DFT results

At the MACE-MPA-0 (machine-learned potential) level, trigonal Cr₂WMoN₄ (space group P3̄m1) (P3m1 order with 18% unlike pairs) shows an energy relative to the P3m1 ordering with 9% unlike pairs of 10.68 meV/atom.